DFT results

With rVV10, we obtain for VHf2Se2S4 [C2/m] a magnetic moment per atom of 0.1 μB per atom.